Relaxed structures from a DFT study of interstitial O in Zn4SeS3 (P-43m)

They can include metastable forms and reference structures, such as a clean host or a free molecule. Learned potentials proposed many of the starting structures, and made any amorphous part.

A periodic cell (OS18Se6Zn24, charge -2), relaxed in r2SCAN:
49
Lattice="-5.4591 -5.4591 5.4591 -5.4591 5.4591 5.4591 -5.4591 0 -10.9182" pbc="T T T"
Zn -6.868 1.313 -6.85
S -8.145 -2.792 -5.697
Se -10.868 -0.056 -5.478
S -8.185 2.717 -5.529
Se -5.509 -0.107 -5.406
Zn -9.496 1.443 -4.1
Zn -12.249 4.09 -4.087
Zn -4.06 1.302 -4.045
Zn -9.304 -3.9 -3.889
Zn -7.001 -1.609 -3.915
S -11.108 -2.774 -2.756
O -8.156 -2.744 -2.761
S -8.161 0.182 -2.757
S -10.914 2.708 -2.771
S -2.655 -0.027 -2.703
Zn -7.025 -3.905 -1.62
Zn -9.311 -1.614 -1.607
Zn -12.255 1.302 -1.475
Zn -3.963 -1.443 -1.397
Zn -6.817 1.445 -1.425
Zn -9.532 4.005 -1.377
Se -10.81 -0.104 -0.112
Se -5.451 -0.051 -0.04
Se -16.275 0.051 0.049
S -8.133 2.712 0.006
S -8.172 -2.787 0.181
Zn -12.247 -1.447 1.318
Zn -9.455 1.315 1.331
Zn -4.064 1.377 1.342
Zn -6.836 -1.435 1.427
Zn -6.809 4.087 1.352
S -5.435 -2.769 2.706
S -10.86 -2.745 2.707
S -13.619 -0.245 2.703
S -8.117 -0.007 2.741
S -2.74 -0.016 2.662
S -10.67 2.682 2.704
S -5.428 2.729 2.699
Zn -9.532 -1.36 4.027
Zn -4.021 -1.443 3.978
Zn -6.795 -4.092 4.084
Zn -6.793 1.383 4.064
S -8.215 -2.746 5.386
Se -10.962 0.053 5.36
S -8.111 2.704 5.479
Zn -6.9 -1.437 6.806
Zn -9.532 1.368 6.796
S -8.206 -0.026 8.108
Zn -9.515 -1.37 9.508

A periodic cell (OS18Se6Zn24), relaxed in r2SCAN with forces of up to 0.29 eV/Å left:
49
Lattice="-5.4591 -5.4591 5.4591 -5.4591 5.4591 5.4591 -5.4591 0 -10.9182" pbc="T T T"
Zn -6.824 1.382 -6.919
S -8.146 -2.622 -5.536
Se -5.374 0.034 -5.514
S -8.17 2.656 -5.522
Se -10.853 -5.374 -5.417
Zn -9.522 -3.758 -4.08
Zn -6.803 -1.33 -4.109
Zn -9.507 1.376 -4.082
Zn -12.248 4.079 -4.067
S -5.376 -2.608 -2.757
O -8.153 -4.403 -2.712
S -10.97 -2.607 -2.716
S -8.161 0.011 -2.742
S -2.641 0.033 -2.738
S -10.951 2.642 -2.738
S -5.372 2.664 -2.735
Zn -6.814 -3.808 -1.398
Zn -14.969 -1.371 -1.363
Zn -9.531 -1.323 -1.383
Zn -3.98 -1.324 -1.4
Zn -12.381 1.369 -1.421
Zn -6.823 1.392 -1.407
Zn -9.568 3.881 -1.306
S -8.183 -2.614 0.035
Se -10.945 0.045 0.031
Se -5.418 0.023 0.007
S -8.146 2.665 0.047
Zn -12.177 -1.566 1.312
Zn -9.418 -4.065 1.379
Zn -6.829 -1.335 1.429
Zn -9.507 1.401 1.448
Zn -4.038 1.449 1.395
Zn -6.826 4.08 1.37
S -13.883 -0.567 2.453
S -5.443 -2.707 2.704
S -2.697 0.022 2.672
S -5.438 2.773 2.726
S -8.171 0.03 2.755
Zn -9.513 -1.379 4.04
Zn -4.051 -1.341 3.989
Zn -6.805 -4.032 4.079
Zn -6.842 1.448 4.051
S -8.186 -2.698 5.437
Se -10.979 0.045 5.354
Se -5.457 0.01 5.421
S -8.157 2.765 5.454
Zn -6.899 -1.335 6.827
Zn -9.547 1.421 6.794
S -8.249 0.018 8.152

A periodic cell (OS18Se6Zn24, charge +2), relaxed in r2SCAN with forces of up to 0.20 eV/Å left:
49
Lattice="-5.4591 -5.4591 5.4591 -5.4591 5.4591 5.4591 -5.4591 0 -10.9182" pbc="T T T"
Zn -6.89 -1.412 -9.458
Zn -6.947 1.39 -6.837
S -8.308 2.688 -5.453
S -8.3 -2.66 -5.398
Se -5.505 0.039 -5.438
Zn -9.618 -4.06 -4.055
Zn -6.865 -1.411 -4.065
Zn -9.621 1.381 -4.012
S -11.022 -2.721 -2.72
S -5.471 -2.72 -2.723
S -8.186 0.032 -2.721
S -2.755 0.031 -2.727
S -11 2.664 -2.613
Zn -9.372 -1.656 -1.581
Zn -4.068 -1.356 -1.381
Zn -12.58 1.436 -1.365
Zn -6.82 1.489 -1.437
Zn -9.593 4.034 -1.348
S -8.112 -2.794 -0.006
Se -0.056 -0.02 0.026
Se -5.475 0.051 -0.031
S -8.116 2.826 -0.01
Se -10.246 -0.061 0.073
O -11.994 0.079 0.072
Zn -9.52 -4.032 1.398
Zn -12.602 -1.39 1.396
Zn -6.816 -1.387 1.372
Zn -4.083 1.413 1.407
Zn -6.825 4.152 1.436
Zn -9.315 1.649 1.567
S -10.946 -2.613 2.624
S -5.495 -2.725 2.737
S -8.145 -0.004 2.742
S -2.783 0.002 2.743
S -5.496 2.739 2.722
S -13.764 0.029 2.785
Zn -9.528 -1.382 4.045
Zn -12.284 1.336 4.039
Zn -6.892 -4.055 4.085
Zn -4.141 -1.363 4.05
Zn -6.87 1.459 4.085
Zn -4.137 4.057 4.062
S -8.238 -2.722 5.447
Se -10.882 0.015 5.455
Se -5.53 -0.003 5.48
S -8.214 2.751 5.472
Zn -6.952 -1.383 6.852
Zn -9.548 1.446 6.863
S -8.27 -0.003 8.194

A periodic cell (OS18Se6Zn24, charge +2, atomic moments summing to 1.5 μB), relaxed in r2SCAN with forces of up to 0.30 eV/Å left:
49
Lattice="-5.4591 -5.4591 5.4591 -5.4591 5.4591 5.4591 -5.4591 0 -10.9182" pbc="T T T"
Zn -6.963 1.39 -6.847
Se -5.518 0.036 -5.468
S -8.32 2.697 -5.473
S -8.299 -2.707 -5.42
Zn -9.645 -4.07 -4.078
Zn -6.873 -1.413 -4.127
Zn -9.617 1.382 -4.038
S -8.168 0.025 -2.773
S -11.023 -2.723 -2.724
S -5.498 -2.716 -2.734
S -2.784 0.029 -2.747
S -11.012 2.633 -2.628
Zn -9.324 -1.645 -1.686
Zn -6.824 1.461 -1.452
Zn -4.076 -1.358 -1.383
Zn -12.582 1.39 -1.392
Zn -9.629 4.044 -1.381
S -8.16 -2.761 -0.016
O -11.927 0.013 0.016
Se -5.494 0.039 -0.035
Se -0.091 -0.042 0.026
S -8.177 2.783 -0.039
Se -10.192 -0.11 0.113
Zn -9.565 -4.044 1.38
Zn -12.615 -1.398 1.399
Zn -6.824 -1.388 1.382
Zn -4.096 1.409 1.394
Zn -6.877 4.118 1.422
Zn -1.462 -1.441 1.459
Zn -9.279 1.675 1.643
S -10.974 -2.614 2.616
S -5.508 -2.741 2.733
S -2.795 -0.001 2.731
S -5.522 2.73 2.706
S -13.778 0.031 2.764
S -8.144 0.006 2.764
Zn -9.555 -1.384 4.036
Zn -4.132 -1.382 4.044
Zn -12.318 1.336 4.023
Zn -6.911 -4.061 4.081
Zn -6.844 1.453 4.122
Zn -4.169 4.049 4.059
S -8.254 -2.719 5.441
Se -10.948 -0.002 5.446
Se -5.525 -0.022 5.476
S -8.243 2.734 5.46
Zn -6.953 -1.383 6.845
Zn -9.571 1.417 6.852
S -8.302 -0.032 8.176

A periodic cell (OS18Se6Zn24, charge +4), relaxed in r2SCAN with forces of up to 0.52 eV/Å left:
49
Lattice="-5.4591 -5.4591 5.4591 -5.4591 5.4591 5.4591 -5.4591 0 -10.9182" pbc="T T T"
Zn -6.768 1.343 -6.974
Zn -9.383 3.943 -6.9
S -8.071 -2.504 -5.579
Se -5.33 0.033 -5.552
S -8.154 2.532 -5.537
Zn -9.485 -3.303 -4.056
Zn -6.743 -1.28 -4.065
Zn -9.505 1.272 -4.079
Zn -12.31 3.935 -3.946
O -8.222 -4.499 -2.802
S -5.395 -2.639 -2.754
S -11.016 -2.489 -2.657
S -8.153 -0.018 -2.726
S -2.654 0.007 -2.72
S -10.95 2.532 -2.717
S -5.425 2.67 -2.733
Zn -6.812 -3.819 -1.385
Zn -4.004 -1.346 -1.361
Zn -12.411 1.332 -1.359
Zn -6.854 1.365 -1.417
Zn -9.505 -1.274 -1.324
Zn -9.694 3.753 -1.253
S -8.209 -2.655 0.017
Se -5.436 0.017 -0.008
S -8.14 2.694 0.009
Se -10.978 0.048 0.093
Se -15.667 -0.174 0.678
Zn -12.13 -1.71 1.169
Zn -9.432 -4.065 1.408
Zn -6.843 -1.342 1.397
Zn -4.081 1.44 1.358
Zn -6.811 4.088 1.363
Zn -9.471 1.427 1.466
S -14.088 -0.503 2.237
S -2.662 0.046 2.61
S -5.413 -2.687 2.696
S -8.177 0.015 2.731
S -5.44 2.785 2.734
Zn -7.096 -3.721 3.804
Zn -9.55 -1.349 4.015
Zn -4.046 -1.275 3.962
Zn -6.84 1.431 4.03
Se -5.473 0.009 5.396
Se -10.987 0.051 5.353
S -8.124 2.766 5.448
S -8.209 -2.657 5.46
Zn -6.934 -1.253 6.825
Zn -9.562 1.436 6.753
S -8.303 0.056 8.191

A periodic cell (OS18Se6Zn24, charge -1, atomic moments summing to 0.8 μB), relaxed in r2SCAN:
49
Lattice="-5.4591 -5.4591 5.4591 -5.4591 5.4591 5.4591 -5.4591 0 -10.9182" pbc="T T T"
Zn -6.877 1.317 -6.848
S -8.135 -2.787 -5.683
Se -10.882 -0.064 -5.487
S -8.186 2.715 -5.503
Se -10.819 -5.4 -5.412
Se -5.501 -0.101 -5.417
Zn -9.511 1.403 -4.115
Zn -12.243 4.087 -4.077
Zn -4.072 1.308 -4.028
Zn -9.337 -3.911 -3.933
Zn -6.969 -1.62 -3.938
S -11.098 -2.77 -2.754
O -8.166 -2.763 -2.757
S -8.159 0.102 -2.764
S -10.884 2.706 -2.769
S -2.655 -0.018 -2.713
S -5.437 2.707 -2.744
Zn -6.989 -3.911 -1.581
Zn -9.348 -1.612 -1.576
Zn -12.251 1.307 -1.484
Zn -3.956 -1.435 -1.403
Zn -6.811 1.396 -1.402
Zn -9.528 4.017 -1.379
Se -10.812 -0.097 -0.107
Se -5.435 -0.06 -0.024
S -8.125 2.718 -0.02
S -8.184 -2.784 0.172
Zn -12.242 -1.443 1.312
Zn -9.435 1.324 1.323
Zn -6.837 -1.431 1.431
Zn -4.055 1.385 1.353
Zn -6.807 4.086 1.355
S -5.43 -2.764 2.7
S -13.615 -0.179 2.695
S -8.129 -0.007 2.736
S -2.731 -0.017 2.668
S -10.681 2.681 2.698
S -5.429 2.733 2.703
Zn -9.543 -1.363 4.023
Zn -4.025 -1.436 3.977
Zn -6.798 -4.075 4.072
Zn -6.803 1.388 4.057
S -8.218 -2.743 5.382
Se -10.964 0.063 5.362
S -8.11 2.714 5.477
Zn -6.909 -1.433 6.804
Zn -9.522 1.378 6.793
S -8.202 -0.02 8.118
Zn -9.511 -1.372 9.51

A periodic cell (OS18Se6Zn24, charge +1, atomic moments summing to 0.7 μB), relaxed in r2SCAN with forces of up to 0.60 eV/Å left:
49
Lattice="-5.4591 -5.4591 5.4591 -5.4591 5.4591 5.4591 -5.4591 0 -10.9182" pbc="T T T"
Zn -6.831 1.377 -6.934
S -8.132 -2.613 -5.532
Se -5.384 0.063 -5.497
S -8.186 2.655 -5.536
Zn -9.561 -3.698 -4.137
Zn -6.807 -1.312 -4.093
Zn -9.511 1.362 -4.091
Zn -12.292 4.066 -4.073
S -5.381 -2.609 -2.763
S -10.961 2.646 -2.761
O -8.138 -4.444 -2.722
S -10.96 -2.611 -2.715
S -8.17 0.013 -2.741
S -2.64 0.03 -2.715
S -5.404 2.691 -2.731
Zn -14.967 -1.389 -1.408
Zn -9.523 -1.323 -1.383
Zn -3.987 -1.325 -1.386
Zn -12.388 1.37 -1.43
Zn -6.832 1.383 -1.406
Zn -6.756 -3.755 -1.334
Zn -9.686 3.857 -1.268
S -8.191 -2.622 0.042
Se -5.428 0.025 0.006
Se -10.941 0.061 0.018
S -8.159 2.698 0.012
Se -16.264 0.041 0.086
Zn -12.142 -1.607 1.208
Zn -9.417 -4.059 1.415
Zn -6.82 -1.338 1.44
Zn -9.5 1.409 1.441
Zn -4.042 1.447 1.387
Zn -6.834 4.085 1.377
S -13.781 -0.56 2.558
S -5.435 -2.717 2.713
S -8.171 0.035 2.739
S -2.702 0.023 2.672
S -5.446 2.765 2.715
Zn -9.496 -1.37 4.036
Zn -4.055 -1.336 3.987
Zn -6.841 1.441 4.046
Zn -6.786 -4.029 4.091
S -8.18 -2.709 5.433
Se -10.974 0.035 5.361
Se -5.457 0.008 5.42
S -8.164 2.752 5.447
Zn -6.9 -1.34 6.814
Zn -9.543 1.418 6.8
S -8.238 0.015 8.149

A periodic cell (OS18Se6Zn24, charge +3, atomic moments summing to 0.7 μB), relaxed in r2SCAN with forces of up to 0.50 eV/Å left:
49
Lattice="-5.4591 -5.4591 5.4591 -5.4591 5.4591 5.4591 -5.4591 0 -10.9182" pbc="T T T"
Zn -6.768 1.329 -6.982
Zn -9.384 3.949 -6.891
S -8.077 -2.515 -5.579
Se -5.332 0.038 -5.547
S -8.145 2.53 -5.544
Zn -9.484 -3.315 -4.057
Zn -6.749 -1.274 -4.072
Zn -9.502 1.279 -4.083
Zn -12.303 3.937 -3.946
O -8.226 -4.51 -2.8
S -5.396 -2.629 -2.751
S -11.007 -2.503 -2.658
S -8.154 -0.005 -2.724
S -2.658 0.01 -2.718
S -10.953 2.524 -2.713
S -5.424 2.677 -2.739
Zn -6.81 -3.82 -1.385
Zn -4.011 -1.341 -1.357
Zn -12.42 1.32 -1.366
Zn -6.844 1.378 -1.408
Zn -9.506 -1.274 -1.322
Zn -9.704 3.752 -1.249
S -8.198 -2.65 0.02
Se -5.433 0.034 0.002
S -8.145 2.697 0.015
Se -10.975 0.053 0.088
Se -15.678 -0.187 0.669
Zn -12.133 -1.704 1.163
Zn -9.431 -4.062 1.392
Zn -6.838 -1.331 1.394
Zn -4.073 1.452 1.371
Zn -6.812 4.096 1.362
Zn -9.483 1.423 1.467
S -14.091 -0.519 2.244
S -2.672 0.034 2.613
S -5.417 -2.694 2.698
S -8.17 0.022 2.736
S -5.443 2.793 2.738
Zn -7.099 -3.724 3.802
Zn -9.546 -1.346 4.011
Zn -4.051 -1.282 3.965
Zn -6.84 1.435 4.032
Se -10.984 0.049 5.351
Se -5.468 0.012 5.398
S -8.127 2.77 5.449
S -8.206 -2.658 5.459
Zn -6.914 -1.263 6.821
Zn -9.558 1.432 6.757
S -8.297 0.04 8.177

A periodic cell (OS18Se6Zn24), relaxed in r2SCAN with forces of up to 0.30 eV/Å left:
49
Lattice="-5.4591 -5.4591 5.4591 -5.4591 5.4591 5.4591 -5.4591 0 -10.9182" pbc="T T T"
Zn -6.839 -1.382 -9.483
S -8.176 0.017 -8.178
Zn -6.844 1.401 -6.86
Zn -9.417 -1.382 -6.765
Se -5.533 -0.092 -5.47
S -8.179 2.717 -5.476
S -8.163 -2.788 -5.407
Se -10.887 0.012 -5.439
Zn -9.545 -4.117 -4.085
Zn -9.505 1.416 -4.051
Zn -6.876 -1.453 -4.018
Zn -4.178 1.245 -3.99
S -10.917 -2.751 -2.762
S -13.621 -0.007 -2.727
S -8.165 0.02 -2.733
S -2.723 -0.035 -2.713
S -10.913 2.716 -2.716
Zn -9.548 -1.352 -1.467
Zn -14.959 -1.397 -1.407
Zn -4.032 -1.426 -1.362
Zn -12.294 1.378 -1.382
Zn -6.846 1.413 -1.393
Zn -9.516 4.04 -1.392
S -8.457 -3.04 -0.289
Se -10.872 -0.006 0.022
Se -5.443 0.003 0
S -8.165 2.736 -0.001
O -7.755 -2.645 1.122
Zn -12.289 -1.446 1.362
Zn -9.473 1.421 1.41
Zn -4.045 1.415 1.398
Zn -6.837 4.07 1.395
Zn -6.631 -1.205 1.675
S -10.896 -2.731 2.733
S -13.659 -0.084 2.665
S -10.889 2.72 2.745
S -5.443 2.74 2.731
S -8.163 0.102 2.817
S -5.321 -2.717 2.866
Zn -12.295 1.302 3.939
Zn -6.86 -4.035 4.032
Zn -9.495 -1.37 4.06
Zn -6.826 1.469 4.128
Se -5.482 5.433 5.429
S -8.18 -2.719 5.45
Se -10.912 0.027 5.466
S -8.175 2.748 5.52
Zn -6.845 -1.396 6.843
Zn -9.515 1.414 6.894

A periodic cell (OS18Se6Zn24, charge +2), relaxed in r2SCAN with forces of up to 0.35 eV/Å left:
49
Lattice="-5.4591 -5.4591 5.4591 -5.4591 5.4591 5.4591 -5.4591 0 -10.9182" pbc="T T T"
Zn -6.764 1.317 -6.986
Zn -9.38 3.95 -6.862
S -8.088 -2.527 -5.579
Se -5.337 0.033 -5.545
S -8.13 2.515 -5.547
Zn -9.475 -3.355 -4.055
Zn -6.748 -1.278 -4.085
Zn -9.5 1.287 -4.083
Zn -12.281 3.946 -3.945
O -8.219 -4.501 -2.793
S -5.391 -2.623 -2.748
S -11.001 -2.517 -2.672
S -8.149 -0.003 -2.725
S -2.666 0.012 -2.721
S -10.966 2.508 -2.704
S -5.422 2.686 -2.741
Zn -6.823 -3.819 -1.4
Zn -4.015 -1.34 -1.356
Zn -12.43 1.302 -1.366
Zn -6.84 1.393 -1.401
Zn -9.516 -1.27 -1.324
Zn -9.692 3.776 -1.287
S -8.192 -2.64 0.025
Se -5.424 0.05 0.007
S -8.148 2.71 0.017
Se -10.973 0.052 0.082
Se -15.675 -0.225 0.666
Zn -12.17 -1.674 1.184
Zn -9.447 -4.06 1.377
Zn -6.834 -1.318 1.386
Zn -9.493 1.425 1.449
Zn -4.062 1.461 1.392
Zn -6.81 4.101 1.359
S -14.063 -0.539 2.279
S -2.677 0.025 2.617
S -5.423 -2.696 2.699
S -8.17 0.029 2.735
S -5.443 2.799 2.743
Zn -7.107 -3.728 3.793
Zn -9.55 -1.339 4.012
Zn -4.05 -1.285 3.967
Zn -6.846 1.443 4.029
Se -10.987 0.061 5.349
Se -5.472 0.012 5.398
S -8.205 -2.66 5.453
S -8.124 2.777 5.451
Zn -6.913 -1.272 6.824
Zn -9.549 1.433 6.759
S -8.301 0.026 8.169

A periodic cell (OS18Se6Zn24, charge +2, atomic moments summing to 1.5 μB), relaxed in r2SCAN with forces of up to 0.66 eV/Å left:
49
Lattice="-5.4591 -5.4591 5.4591 -5.4591 5.4591 5.4591 -5.4591 0 -10.9182" pbc="T T T"
Zn -6.823 1.379 -6.924
S -8.126 -2.605 -5.529
Se -5.379 0.05 -5.501
S -8.197 2.663 -5.529
Zn -9.6 -3.646 -4.165
Zn -6.813 -1.319 -4.072
Zn -9.521 1.351 -4.088
S -5.38 -2.621 -2.764
S -10.962 2.658 -2.763
O -8.134 -4.492 -2.715
S -10.97 -2.6 -2.702
S -8.172 0.017 -2.737
S -2.637 0.024 -2.708
S -5.406 2.688 -2.736
Zn -9.501 -1.338 -1.386
Zn -3.988 -1.328 -1.382
Zn -12.385 1.372 -1.413
Zn -6.825 1.37 -1.411
Zn -6.731 -3.771 -1.315
Zn -9.694 3.81 -1.236
S -8.188 -2.639 0.04
Se -5.423 0.023 0.013
Se -10.934 0.057 0.02
S -8.145 2.691 0.008
Se -16.264 0.045 0.083
Zn -12.107 -1.645 1.181
Zn -9.403 -4.073 1.418
Zn -1.386 -1.374 1.387
Zn -6.822 -1.342 1.445
Zn -4.047 1.456 1.389
Zn -6.83 4.085 1.381
Zn -9.488 1.402 1.455
S -13.887 -0.552 2.439
S -5.431 -2.715 2.711
S -8.162 0.038 2.748
S -2.704 0.037 2.682
S -5.441 2.777 2.72
Zn -9.493 -1.371 4.033
Zn -4.059 -1.332 3.985
Zn -6.796 -4.01 4.083
Zn -6.832 1.452 4.054
S -8.183 -2.703 5.437
Se -10.959 0.028 5.372
Se -5.459 0.006 5.422
S -8.16 2.763 5.451
Zn -6.908 -1.327 6.815
Zn -9.538 1.434 6.796
S -8.232 0.038 8.149
Zn -9.5 -1.367 9.495

A periodic cell (OS36Se12Zn48, charge -2), relaxed in r2SCAN:
97
Lattice="5.4591 10.9182 5.4591 5.4591 5.4591 -10.9182 -5.4591 10.9182 -5.4591" pbc="T T T"
Zn 1.587 20.243 -12.497
Zn 1.391 14.9 -12.311
S 2.74 13.616 -10.899
Se 0.011 16.358 -10.924
S 2.716 19.087 -10.701
Zn 4.065 15.021 -9.556
Zn 4.018 9.508 -9.533
Zn 1.411 12.309 -9.51
Zn -1.391 14.984 -9.524
Zn 4.062 20.439 -9.468
Zn 1.379 17.742 -9.447
S 0.02 8.183 -8.203
S 5.251 8.162 -8.182
S 2.722 10.921 -8.189
S 0.018 13.646 -8.216
S 5.432 13.677 -8.209
S 2.71 16.331 -8.153
S 5.475 19.089 -8.179
S 2.709 21.848 -8.171
S 5.429 24.525 -8.191
Zn 1.405 9.524 -6.853
Zn -1.369 12.284 -6.917
Zn 4.12 12.272 -6.863
Zn 6.854 14.964 -6.878
Zn 4.047 17.758 -6.88
Zn 1.391 20.419 -6.867
Zn 6.856 20.421 -6.874
Zn 4.006 6.826 -6.83
Zn 1.364 14.964 -6.806
Zn 4.032 23.224 -6.849
S -2.719 13.619 -5.67
Se 5.541 10.832 -5.536
Se 0.002 10.9 -5.455
S 2.774 13.618 -5.494
Se 5.456 16.368 -5.469
S 2.72 19.077 -5.472
S 8.174 19.087 -5.488
Se 5.461 21.826 -5.462
S 2.711 8.19 -5.442
Se -5.376 10.982 -5.381
S 8.192 13.684 -5.437
Se -0.078 16.293 -5.38
Zn 1.413 6.853 -4.052
Zn -1.387 9.445 -4.076
Zn 4.117 9.51 -4.09
Zn 1.474 12.285 -4.083
Zn 6.844 12.286 -4.112
Zn 4.053 14.96 -4.074
Zn 9.558 15.01 -4.07
Zn 1.354 17.741 -4.078
Zn 6.87 17.756 -4.069
Zn 4.061 20.402 -4.084
Zn -3.864 12.492 -3.865
Zn -1.576 14.784 -3.875
S 2.754 16.389 -2.751
S 2.742 21.802 -2.764
S 2.738 5.465 -2.743
S 0.02 8.157 -2.725
S 5.431 8.161 -2.686
S -2.724 10.696 -2.729
S 2.768 10.876 -2.748
O -2.722 13.647 -2.725
S 0.221 13.628 -2.743
S 5.45 13.62 -2.746
S 8.163 16.343 -2.723
S 0.029 19.142 -2.73
Zn -1.579 12.498 -1.581
Zn 1.396 4.05 -1.449
Zn -1.386 6.847 -1.389
Zn 1.365 9.56 -1.399
Zn 4.045 12.3 -1.414
Zn 6.838 14.947 -1.408
Zn 1.454 14.981 -1.397
Zn -1.391 17.84 -1.396
Zn 4.075 17.767 -1.429
Zn 1.395 20.473 -1.369
Zn 4.06 6.82 -1.339
Se -0.074 10.989 -0.079
Se 0.009 5.443 0
S 2.713 8.222 -0.028
Se 5.455 10.91 -0.006
S 2.742 13.627 0.012
S 8.179 13.644 0.011
Se -0.009 16.364 -0.01
Se 5.46 16.367 -0.002
S 2.731 19.067 -0.035
Zn 1.386 6.918 1.383
Zn 4.046 9.506 1.393
Zn 1.371 12.273 1.368
Zn 6.856 12.301 1.407
Zn 4.049 14.96 1.39
Zn 1.389 17.757 1.384
S 2.728 5.668 2.725
S 2.732 10.913 2.729
S 5.437 13.63 2.711
S 2.731 16.37 2.725
Zn 4.099 12.271 4.095

A periodic cell (OS36Se12Zn48), relaxed in r2SCAN with forces of up to 0.11 eV/Å left:
97
Lattice="5.4591 10.9182 5.4591 5.4591 5.4591 -10.9182 -5.4591 10.9182 -5.4591" pbc="T T T"
O 2.752 17.423 -13.617
Zn 1.325 14.791 -12.215
S -2.721 13.641 -10.905
S 2.736 13.562 -10.858
Se 0.034 16.373 -10.935
S 2.699 19.184 -10.862
Zn 4.014 9.539 -9.535
Zn 1.382 12.262 -9.484
Zn -1.365 14.972 -9.53
Zn 4.045 14.979 -9.536
Zn 1.412 17.781 -9.508
Zn 4.061 20.468 -9.488
S 0.016 8.184 -8.179
S 2.721 10.905 -8.163
S 0.006 13.635 -8.188
S 5.462 13.666 -8.204
S 2.729 16.374 -8.19
S 5.45 19.095 -8.202
S 2.703 21.83 -8.173
S 5.403 24.474 -8.188
S 5.398 8.269 -8.149
Zn 4.061 6.845 -6.871
Zn -1.407 12.305 -6.87
Zn 4.053 12.337 -6.88
Zn 1.391 14.982 -6.862
Zn 6.866 14.984 -6.865
Zn 4.062 17.768 -6.859
Zn 1.385 20.423 -6.852
Zn 6.851 20.414 -6.874
Zn 1.4 9.513 -6.83
Zn 6.845 9.567 -6.839
Zn 4.022 23.188 -6.834
S 2.741 8.174 -5.459
Se 5.447 10.961 -5.453
S 2.727 13.65 -5.471
S -2.683 13.724 -5.526
S 8.208 13.67 -5.455
Se 0.01 16.422 -5.476
Se 5.47 16.377 -5.461
S 2.732 19.102 -5.462
S 8.183 19.097 -5.469
Se 5.456 21.804 -5.455
Se -0.008 10.913 -5.433
Se -5.409 10.993 -5.413
Zn 1.445 6.802 -4.085
Zn -1.285 9.332 -4.137
Zn 4.061 9.524 -4.072
Zn 1.412 12.323 -4.053
Zn 6.878 12.331 -4.056
Zn -4.074 12.597 -4.077
Zn -1.377 15.025 -4.079
Zn 4.071 14.964 -4.08
Zn 9.573 14.995 -4.06
Zn 6.872 17.773 -4.052
Zn 1.408 17.79 -4.044
Zn 4.058 20.415 -4.048
S -2.972 10.346 -2.98
S 0.059 13.724 -2.764
S 2.75 16.369 -2.76
S 2.761 5.442 -2.747
S 0.068 8.098 -2.727
S 5.452 8.192 -2.737
S 2.732 10.915 -2.737
S 5.462 13.645 -2.733
S 8.201 16.365 -2.732
S 0.006 19.128 -2.717
S 2.732 21.821 -2.721
Zn 1.392 4.076 -1.449
Zn -1.396 6.823 -1.4
Zn 4.042 6.875 -1.416
Zn 1.389 9.519 -1.421
Zn 4.063 12.31 -1.408
Zn -1.372 12.551 -1.375
Zn 1.437 15.007 -1.402
Zn 6.875 14.958 -1.408
Zn 4.086 17.73 -1.44
Zn -1.399 17.791 -1.403
Zn 1.401 20.453 -1.349
Se -0.086 10.934 -0.093
S 2.736 19.017 -0.058
Se 0.013 5.447 0.005
S 2.719 8.203 -0.004
Se 5.46 10.919 0.004
S 2.723 13.634 -0.014
Se 5.469 16.345 -0.008
Se -0.008 16.366 -0.012
Zn 1.406 6.863 1.403
Zn 4.056 9.523 1.4
Zn 1.358 12.297 1.353
Zn 6.869 12.31 1.412
Zn 4.053 14.954 1.387
Zn 1.394 17.742 1.39
S 2.737 5.472 2.731
S 2.711 10.929 2.705
S 5.454 13.637 2.721
S 2.73 16.358 2.724
Zn 4.066 12.288 4.064
